crystal & system & method & remark & minimum In–Se distance for 6-fold coordinated In [Å] & longest In-Se distance for 6-coordinate In [Å] & Cu–Se bond distance, Cu coordination number 3 [Å] \\
\hline
CuInP$_{2}$S$_{6}$-type monolayer of CuInP$_{2}$Se$_{6}$ & +4% isotropic in-plane strain, structural relaxation from a polar state, polarization directed upward & r²SCAN+rVV10 & not checked against measurements & 2.74 & 2.93 & 2.38 \\